DFT results

## Lu2TeO6 (P42/mnm)
HSE06 results
electronic dielectric constant: 3.59
lowest zone-center optical phonon frequency: 67 cm^-1
wavenumber of the highest vibrational mode at the Brillouin zone center with TO–LO splitting: 781 cm^-1

## orthorhombic RbCdScSe3 (Cmcm)
r²SCAN results
electronic dielectric constant: 5.77

## tetragonal ordered Hf0.5Ti0.5O2 (I-4m2)
r²SCAN results
electronic dielectric constant: 4.94
lowest zone-center optical phonon frequency: -131 cm^-1
wavenumber of the highest vibrational mode at the Brillouin zone center with TO–LO splitting: 813 cm^-1

## orthorhombic KSm2Sb3Se8 (Pnma)
r²SCAN results
electronic dielectric constant: 13.23